DFT results

monoclinic zirconia (P2_1/c), Tc-on-Zr substitution (TcZr), N↑ − N↓ equivalent to 1 μB at q = -4 and 0 μB at q = -5 by HSE06 (remark: one charge is never the lowest (negative U)) -> charge-state transition level (-4/-5) referenced to the VBM 4.82 eV, charge-state transition level (-4/-5) under the CBM 0.47 eV